Simulation summary

* wurtzite zinc oxide, complex formed by silver incorporated on the zinc sublattice and aluminum incorporated on the zinc sublattice, charge 0, C1 symmetry: RPBE at r2SCAN's lattice average distance between the defect Al atom and 4 neighboring O atoms 1.781 Å